Calculated properties

With PBEsol, we obtain for ZrTa3Si4 in Pmm2 an enthalpy of formation of -0.37 eV atom⁻¹.